Calculated properties

When CsCl-type MgTl (after r2SCAN structural relaxation) is calculated with PBEsol + Boltzmann transport with a constant mean free path (remark: not checked against measurements), the three-axis-averaged transverse orbital Δρ/ρ(0) at Bℓ = 100 T nm (ℓ the mean free path) is 1.6 %, the three-axis-averaged transverse orbital Δρ/ρ(0) at Bℓ = 1000 T nm (ℓ the mean free path) is 40 %, the longitudinal orbital magnetoresistance Δρ/ρ at Bℓ = 100 T nm, averaged over three axes is 0.75 % and the longitudinal orbital magnetoresistance Δρ/ρ at Bℓ = 1000 T nm, averaged over three axes is 13 %.
When NaCu4Sb2 (space group R-3m, No. 166) (after r2SCAN structural relaxation) is calculated with HSE06 + Boltzmann transport with a constant mean free path (remark: not checked against measurements), the three-axis-averaged transverse orbital Δρ/ρ(0) at Bℓ = 100 T nm (ℓ the mean free path) is 1.4 %, the three-axis-averaged transverse orbital Δρ/ρ(0) at Bℓ = 1000 T nm (ℓ the mean free path) is 46 %, the longitudinal orbital magnetoresistance Δρ/ρ at Bℓ = 100 T nm, averaged over three axes is 1.3 % and the longitudinal orbital magnetoresistance Δρ/ρ at Bℓ = 1000 T nm, averaged over three axes is 26 %.
We ran LAK + Boltzmann transport with a constant mean free path on Ir3Ge7 (space group Im-3m, No. 229) (after r2SCAN structural relaxation) (remark: not checked against measurements; its Fermi surface is small, so slight doping could change this greatly) and found that its three-axis-averaged transverse orbital Δρ/ρ(0) at Bℓ = 100 T nm (ℓ the mean free path) is 4.4 %, its three-axis-averaged transverse orbital Δρ/ρ(0) at Bℓ = 1000 T nm (ℓ the mean free path) is 260 %, its longitudinal orbital magnetoresistance Δρ/ρ at Bℓ = 100 T nm, averaged over three axes is 0.51 % and its longitudinal orbital magnetoresistance Δρ/ρ at Bℓ = 1000 T nm, averaged over three axes is 2.6 %.
We ran PBEsol + Boltzmann transport with a constant mean free path on AuCu3-type ScIn3 (space group Pm-3m, No. 221) (after r2SCAN structural relaxation) (remark: not checked against measurements) and found that its three-axis-averaged transverse orbital Δρ/ρ(0) at Bℓ = 100 T nm (ℓ the mean free path) is 1.7 %, its three-axis-averaged transverse orbital Δρ/ρ(0) at Bℓ = 1000 T nm (ℓ the mean free path) is 38 %, its longitudinal orbital magnetoresistance Δρ/ρ at Bℓ = 100 T nm, averaged over three axes is 1.3 % and its longitudinal orbital magnetoresistance Δρ/ρ at Bℓ = 1000 T nm, averaged over three axes is 22 %.
When Re2P (space group Pnma) (r2SCAN structure, axes b < a < c) is calculated with PBEsol + Boltzmann transport with a constant mean free path (remark: not checked against measurements), the three-axis-averaged transverse orbital Δρ/ρ(0) at Bℓ = 100 T nm (ℓ the mean free path) is 1.2 %, the three-axis-averaged transverse orbital Δρ/ρ(0) at Bℓ = 1000 T nm (ℓ the mean free path) is 24 %, the longitudinal orbital magnetoresistance Δρ/ρ at Bℓ = 100 T nm, averaged over three axes is 0.51 % and the longitudinal orbital magnetoresistance Δρ/ρ at Bℓ = 1000 T nm, averaged over three axes is 9.7 %.
When LaGa2 (space group P6/mmm, No. 191) (after r2SCAN structural relaxation) is calculated with LAK + Boltzmann transport with a constant mean free path (remark: not checked against measurements; the lattice has imaginary phonons at 295 K in one or more functionals), the three-axis-averaged transverse orbital Δρ/ρ(0) at Bℓ = 100 T nm (ℓ the mean free path) is 0.67 %, the three-axis-averaged transverse orbital Δρ/ρ(0) at Bℓ = 1000 T nm (ℓ the mean free path) is 25 %, the longitudinal orbital magnetoresistance Δρ/ρ at Bℓ = 100 T nm, averaged over three axes is 0.24 % and the longitudinal orbital magnetoresistance Δρ/ρ at Bℓ = 1000 T nm, averaged over three axes is 12 %.
We ran LAK + Boltzmann transport with a constant mean free path on B2 LuHg (after r2SCAN structural relaxation) (remark: not checked against measurements) and found that its three-axis-averaged transverse orbital Δρ/ρ(0) at Bℓ = 100 T nm (ℓ the mean free path) is 1.1 %, its three-axis-averaged transverse orbital Δρ/ρ(0) at Bℓ = 1000 T nm (ℓ the mean free path) is 24 %, its longitudinal orbital magnetoresistance Δρ/ρ at Bℓ = 100 T nm, averaged over three axes is 0.19 % and its longitudinal orbital magnetoresistance Δρ/ρ at Bℓ = 1000 T nm, averaged over three axes is 3.6 %.
We ran r2SCAN + spin-orbit coupling + Boltzmann transport with a constant mean free path on BaAu2Sn2 (space group P4/nmm, No. 129) (after r2SCAN structural relaxation) (remark: not checked against measurements) and found that its three-axis-averaged transverse orbital Δρ/ρ(0) at Bℓ = 100 T nm (ℓ the mean free path) is 2.9 %, its three-axis-averaged transverse orbital Δρ/ρ(0) at Bℓ = 1000 T nm (ℓ the mean free path) is 64 %, its longitudinal orbital magnetoresistance Δρ/ρ at Bℓ = 100 T nm, averaged over three axes is 1.3 % and its longitudinal orbital magnetoresistance Δρ/ρ at Bℓ = 1000 T nm, averaged over three axes is 17 %.
When C14 WBe2 (space group P6_3/mmc, No. 194) (after r2SCAN structural relaxation) is calculated with LAK + Boltzmann transport with a constant mean free path (remark: not checked against measurements), the three-axis-averaged transverse orbital Δρ/ρ(0) at Bℓ = 100 T nm (ℓ the mean free path) is 3.0 %, the three-axis-averaged transverse orbital Δρ/ρ(0) at Bℓ = 1000 T nm (ℓ the mean free path) is 88 %, the longitudinal orbital magnetoresistance Δρ/ρ at Bℓ = 100 T nm, averaged over three axes is 1.8 % and the longitudinal orbital magnetoresistance Δρ/ρ at Bℓ = 1000 T nm, averaged over three axes is 38 %.
When Hf3P2 (space group Pnma, No. 62) (r²SCAN geometry, b < c < a setting) is calculated with PBEsol + Boltzmann transport with a constant mean free path (remark: not checked against measurements), the three-axis-averaged transverse orbital Δρ/ρ(0) at Bℓ = 100 T nm (ℓ the mean free path) is 3.3 %, the three-axis-averaged transverse orbital Δρ/ρ(0) at Bℓ = 1000 T nm (ℓ the mean free path) is 63 %, the longitudinal orbital magnetoresistance Δρ/ρ at Bℓ = 100 T nm, averaged over three axes is 1.2 % and the longitudinal orbital magnetoresistance Δρ/ρ at Bℓ = 1000 T nm, averaged over three axes is 18 %.
When Nb5Pt3O (space group P63/mcm) (r2SCAN structure) is calculated with LAK + Boltzmann transport with a constant mean free path (remark: not checked against measurements), the three-axis-averaged transverse orbital Δρ/ρ(0) at Bℓ = 100 T nm (ℓ the mean free path) is 5.2 %, the three-axis-averaged transverse orbital Δρ/ρ(0) at Bℓ = 1000 T nm (ℓ the mean free path) is 100 %, the longitudinal orbital magnetoresistance Δρ/ρ at Bℓ = 100 T nm, averaged over three axes is 2.4 % and the longitudinal orbital magnetoresistance Δρ/ρ at Bℓ = 1000 T nm, averaged over three axes is 33 %.
When NaPd3Si2 (space group Imm2, No. 44) (r2SCAN-relaxed structure, c < a < b) is calculated with r2SCAN + spin-orbit coupling + Boltzmann transport with a constant mean free path (remark: not checked against measurements), the three-axis-averaged transverse orbital Δρ/ρ(0) at Bℓ = 100 T nm (ℓ the mean free path) is 1.9 %, the three-axis-averaged transverse orbital Δρ/ρ(0) at Bℓ = 1000 T nm (ℓ the mean free path) is 58 %, the longitudinal orbital magnetoresistance Δρ/ρ at Bℓ = 100 T nm, averaged over three axes is 0.73 % and the longitudinal orbital magnetoresistance Δρ/ρ at Bℓ = 1000 T nm, averaged over three axes is 13 %.
We ran HSE06 + Boltzmann transport with a constant mean free path on Y3Cu4Si4 (space group Immm, No. 71) (relaxed using the r2SCAN functional, a the shortest axis and c the longest) (remark: not checked against measurements) and found that its three-axis-averaged transverse orbital Δρ/ρ(0) at Bℓ = 100 T nm (ℓ the mean free path) is 1.3 %, its three-axis-averaged transverse orbital Δρ/ρ(0) at Bℓ = 1000 T nm (ℓ the mean free path) is 35 %, its longitudinal orbital magnetoresistance Δρ/ρ at Bℓ = 100 T nm, averaged over three axes is 0.48 % and its longitudinal orbital magnetoresistance Δρ/ρ at Bℓ = 1000 T nm, averaged over three axes is 10 %.
When CaCd2 (space group P6_3/mmc, No. 194) (after r2SCAN structural relaxation) is calculated with r2SCAN + spin-orbit coupling + Boltzmann transport with a constant mean free path (remark: not checked against measurements), the three-axis-averaged transverse orbital Δρ/ρ(0) at Bℓ = 100 T nm (ℓ the mean free path) is 4.5 %, the three-axis-averaged transverse orbital Δρ/ρ(0) at Bℓ = 1000 T nm (ℓ the mean free path) is 87 %, the longitudinal orbital magnetoresistance Δρ/ρ at Bℓ = 100 T nm, averaged over three axes is 1.6 % and the longitudinal orbital magnetoresistance Δρ/ρ at Bℓ = 1000 T nm, averaged over three axes is 20 %.
We ran r2SCAN + Boltzmann transport with a constant mean free path on TiIrSi (space group Pnma, No. 62) (geometry optimized at the r²SCAN level, axis convention b < a < c) (remark: not checked against measurements) and found that its three-axis-averaged transverse orbital Δρ/ρ(0) at Bℓ = 100 T nm (ℓ the mean free path) is 1.0 %, its three-axis-averaged transverse orbital Δρ/ρ(0) at Bℓ = 1000 T nm (ℓ the mean free path) is 38 %, its longitudinal orbital magnetoresistance Δρ/ρ at Bℓ = 100 T nm, averaged over three axes is 0.68 % and its longitudinal orbital magnetoresistance Δρ/ρ at Bℓ = 1000 T nm, averaged over three axes is 20 %.
When HfRuSi (space group Ima2, No. 46) (r2SCAN-relaxed structure, c < a < b) is calculated with LAK + Boltzmann transport with a constant mean free path (remark: not checked against measurements), the three-axis-averaged transverse orbital Δρ/ρ(0) at Bℓ = 100 T nm (ℓ the mean free path) is 1.8 %, the three-axis-averaged transverse orbital Δρ/ρ(0) at Bℓ = 1000 T nm (ℓ the mean free path) is 37 %, the longitudinal orbital magnetoresistance Δρ/ρ at Bℓ = 100 T nm, averaged over three axes is 0.51 % and the longitudinal orbital magnetoresistance Δρ/ρ at Bℓ = 1000 T nm, averaged over three axes is 8.7 %.
We ran r2SCAN + Boltzmann transport with a constant mean free path on YPb2 (space group Cmcm, No. 63) (r2SCAN-relaxed structure, c < a < b) (remark: not checked against measurements) and found that its three-axis-averaged transverse orbital Δρ/ρ(0) at Bℓ = 100 T nm (ℓ the mean free path) is 2.8 %, its three-axis-averaged transverse orbital Δρ/ρ(0) at Bℓ = 1000 T nm (ℓ the mean free path) is 59 %, its longitudinal orbital magnetoresistance Δρ/ρ at Bℓ = 100 T nm, averaged over three axes is 1.5 % and its longitudinal orbital magnetoresistance Δρ/ρ at Bℓ = 1000 T nm, averaged over three axes is 28 %.
When Ca3Au (space group Pnma, No. 62) (r2SCAN-relaxed structure, c < a < b) is calculated with LAK + Boltzmann transport with a constant mean free path (remark: not checked against measurements), the three-axis-averaged transverse orbital Δρ/ρ(0) at Bℓ = 100 T nm (ℓ the mean free path) is 5.9 %, the three-axis-averaged transverse orbital Δρ/ρ(0) at Bℓ = 1000 T nm (ℓ the mean free path) is 120 %, the longitudinal orbital magnetoresistance Δρ/ρ at Bℓ = 100 T nm, averaged over three axes is 3.3 % and the longitudinal orbital magnetoresistance Δρ/ρ at Bℓ = 1000 T nm, averaged over three axes is 40 %.
When Ca4In2N (space group I41/amd) (r2SCAN structure) is calculated with r2SCAN + spin-orbit coupling + Boltzmann transport with a constant mean free path (remark: not checked against measurements), the three-axis-averaged transverse orbital Δρ/ρ(0) at Bℓ = 100 T nm (ℓ the mean free path) is 1.7 %, the three-axis-averaged transverse orbital Δρ/ρ(0) at Bℓ = 1000 T nm (ℓ the mean free path) is 44 %, the longitudinal orbital magnetoresistance Δρ/ρ at Bℓ = 100 T nm, averaged over three axes is 0.089 % and the longitudinal orbital magnetoresistance Δρ/ρ at Bℓ = 1000 T nm, averaged over three axes is 0.95 %.
When B33 ZrAl (r2SCAN-optimized geometry with lattice parameters a < c < b) is calculated with LAK + Boltzmann transport with a constant mean free path (remark: not checked against measurements), the three-axis-averaged transverse orbital Δρ/ρ(0) at Bℓ = 100 T nm (ℓ the mean free path) is 0.74 %, the three-axis-averaged transverse orbital Δρ/ρ(0) at Bℓ = 1000 T nm (ℓ the mean free path) is 26 %, the longitudinal orbital magnetoresistance Δρ/ρ at Bℓ = 100 T nm, averaged over three axes is 0.42 % and the longitudinal orbital magnetoresistance Δρ/ρ at Bℓ = 1000 T nm, averaged over three axes is 11 %.
We ran LAK + Boltzmann transport with a constant mean free path on purple plague (AuAl2) (after r2SCAN structural relaxation) (remark: not checked against measurements) and found that its three-axis-averaged transverse orbital Δρ/ρ(0) at Bℓ = 100 T nm (ℓ the mean free path) is 0.73 %, its three-axis-averaged transverse orbital Δρ/ρ(0) at Bℓ = 1000 T nm (ℓ the mean free path) is 21 %, its longitudinal orbital magnetoresistance Δρ/ρ at Bℓ = 100 T nm, averaged over three axes is 0.74 % and its longitudinal orbital magnetoresistance Δρ/ρ at Bℓ = 1000 T nm, averaged over three axes is 18 %.
We ran r2SCAN + Boltzmann transport with a constant mean free path on zirconium monoarsenide (ZrAs) (space group Fm-3m, No. 225) (after r2SCAN structural relaxation) (remark: not checked against measurements; the lattice has imaginary phonons at 295 K in one or more functionals) and found that its three-axis-averaged transverse orbital Δρ/ρ(0) at Bℓ = 100 T nm (ℓ the mean free path) is 0.42 %, its three-axis-averaged transverse orbital Δρ/ρ(0) at Bℓ = 1000 T nm (ℓ the mean free path) is 12 %, its longitudinal orbital magnetoresistance Δρ/ρ at Bℓ = 100 T nm, averaged over three axes is 0.14 % and its longitudinal orbital magnetoresistance Δρ/ρ at Bℓ = 1000 T nm, averaged over three axes is 2.9 %.
When YAgSb2 (space group P4/nmm, No. 129) (after r2SCAN structural relaxation) is calculated with HSE06 + Boltzmann transport with a constant mean free path (remark: not checked against measurements), the three-axis-averaged transverse orbital Δρ/ρ(0) at Bℓ = 100 T nm (ℓ the mean free path) is 3.8 %, the three-axis-averaged transverse orbital Δρ/ρ(0) at Bℓ = 1000 T nm (ℓ the mean free path) is 100 %, the longitudinal orbital magnetoresistance Δρ/ρ at Bℓ = 100 T nm, averaged over three axes is 2.4 % and the longitudinal orbital magnetoresistance Δρ/ρ at Bℓ = 1000 T nm, averaged over three axes is 33 %.
We ran PBEsol + Boltzmann transport with a constant mean free path on Lu4B3C4 (space group P-1, No. 2) (relaxed using the r2SCAN functional, a the shortest axis and c the longest) (remark: not checked against measurements) and found that its three-axis-averaged transverse orbital Δρ/ρ(0) at Bℓ = 100 T nm (ℓ the mean free path) is 1.5 %, its three-axis-averaged transverse orbital Δρ/ρ(0) at Bℓ = 1000 T nm (ℓ the mean free path) is 45 %, its longitudinal orbital magnetoresistance Δρ/ρ at Bℓ = 100 T nm, averaged over three axes is 0.72 % and its longitudinal orbital magnetoresistance Δρ/ρ at Bℓ = 1000 T nm, averaged over three axes is 19 %.
We ran r2SCAN + spin-orbit coupling + Boltzmann transport with a constant mean free path on Nb3Ga2 (space group P4/mbm) (r2SCAN structure) (remark: not checked against measurements) and found that its three-axis-averaged transverse orbital Δρ/ρ(0) at Bℓ = 100 T nm (ℓ the mean free path) is 1.7 %, its three-axis-averaged transverse orbital Δρ/ρ(0) at Bℓ = 1000 T nm (ℓ the mean free path) is 40 %, its longitudinal orbital magnetoresistance Δρ/ρ at Bℓ = 100 T nm, averaged over three axes is 0.45 % and its longitudinal orbital magnetoresistance Δρ/ρ at Bℓ = 1000 T nm, averaged over three axes is 6.2 %.
We ran r2SCAN + Boltzmann transport with a constant mean free path on LaAg2 (space group Imma, No. 74) (relaxed using the r2SCAN functional, a the shortest axis and c the longest) (remark: not checked against measurements) and found that its three-axis-averaged transverse orbital Δρ/ρ(0) at Bℓ = 100 T nm (ℓ the mean free path) is 2.8 %, its three-axis-averaged transverse orbital Δρ/ρ(0) at Bℓ = 1000 T nm (ℓ the mean free path) is 68 %, its longitudinal orbital magnetoresistance Δρ/ρ at Bℓ = 100 T nm, averaged over three axes is 0.93 % and its longitudinal orbital magnetoresistance Δρ/ρ at Bℓ = 1000 T nm, averaged over three axes is 19 %.
When calcium diantimonide (CaSb2) (space group P2_1/m, No. 11) (geometry optimized at the r²SCAN level, axis convention b < a < c) is calculated with PBEsol + Boltzmann transport with a constant mean free path (remark: not checked against measurements; without dispersion, so weakly bound layers or chains may lie too far apart), the three-axis-averaged transverse orbital Δρ/ρ(0) at Bℓ = 100 T nm (ℓ the mean free path) is 2.6 %, the three-axis-averaged transverse orbital Δρ/ρ(0) at Bℓ = 1000 T nm (ℓ the mean free path) is 73 %, the longitudinal orbital magnetoresistance Δρ/ρ at Bℓ = 100 T nm, averaged over three axes is 1.2 % and the longitudinal orbital magnetoresistance Δρ/ρ at Bℓ = 1000 T nm, averaged over three axes is 27 %.
We ran r2SCAN + Boltzmann transport with a constant mean free path on Mg3Pd (space group P6_3/mmc, No. 194) (after r2SCAN structural relaxation) (remark: not checked against measurements) and found that its three-axis-averaged transverse orbital Δρ/ρ(0) at Bℓ = 100 T nm (ℓ the mean free path) is 2.8 %, its three-axis-averaged transverse orbital Δρ/ρ(0) at Bℓ = 1000 T nm (ℓ the mean free path) is 45 %, its longitudinal orbital magnetoresistance Δρ/ρ at Bℓ = 100 T nm, averaged over three axes is 1.6 % and its longitudinal orbital magnetoresistance Δρ/ρ at Bℓ = 1000 T nm, averaged over three axes is 24 %.
When Nb3Al2C (space group P4_132, No. 213) (after r2SCAN structural relaxation) is calculated with HSE06 + Boltzmann transport with a constant mean free path (remark: not checked against measurements), the three-axis-averaged transverse orbital Δρ/ρ(0) at Bℓ = 100 T nm (ℓ the mean free path) is 3.9 %, the three-axis-averaged transverse orbital Δρ/ρ(0) at Bℓ = 1000 T nm (ℓ the mean free path) is 150 %, the longitudinal orbital magnetoresistance Δρ/ρ at Bℓ = 100 T nm, averaged over three axes is 1.5 % and the longitudinal orbital magnetoresistance Δρ/ρ at Bℓ = 1000 T nm, averaged over three axes is 25 %.
When V5Si3 (space group I4/mcm) (r2SCAN structure) is calculated with HSE06 + Boltzmann transport with a constant mean free path (remark: not checked against measurements), the three-axis-averaged transverse orbital Δρ/ρ(0) at Bℓ = 100 T nm (ℓ the mean free path) is 6.3 %, the three-axis-averaged transverse orbital Δρ/ρ(0) at Bℓ = 1000 T nm (ℓ the mean free path) is 110 %, the longitudinal orbital magnetoresistance Δρ/ρ at Bℓ = 100 T nm, averaged over three axes is 2.6 % and the longitudinal orbital magnetoresistance Δρ/ρ at Bℓ = 1000 T nm, averaged over three axes is 33 %.
We ran r2SCAN + Boltzmann transport with a constant mean free path on Ni3Sn4 (space group C2/m, No. 12) (r²SCAN geometry, b < c < a setting) (remark: not checked against measurements) and found that its three-axis-averaged transverse orbital Δρ/ρ(0) at Bℓ = 100 T nm (ℓ the mean free path) is 1.6 %, its three-axis-averaged transverse orbital Δρ/ρ(0) at Bℓ = 1000 T nm (ℓ the mean free path) is 44 %, its longitudinal orbital magnetoresistance Δρ/ρ at Bℓ = 100 T nm, averaged over three axes is 0.82 % and its longitudinal orbital magnetoresistance Δρ/ρ at Bℓ = 1000 T nm, averaged over three axes is 23 %.
When Y3In5 (space group Cmcm, No. 63) (geometry optimized at the r²SCAN level, axis convention b < a < c) is calculated with r2SCAN + spin-orbit coupling + Boltzmann transport with a constant mean free path (remark: not checked against measurements), the three-axis-averaged transverse orbital Δρ/ρ(0) at Bℓ = 100 T nm (ℓ the mean free path) is 4.7 %, the three-axis-averaged transverse orbital Δρ/ρ(0) at Bℓ = 1000 T nm (ℓ the mean free path) is 97 %, the longitudinal orbital magnetoresistance Δρ/ρ at Bℓ = 100 T nm, averaged over three axes is 1.6 % and the longitudinal orbital magnetoresistance Δρ/ρ at Bℓ = 1000 T nm, averaged over three axes is 18 %.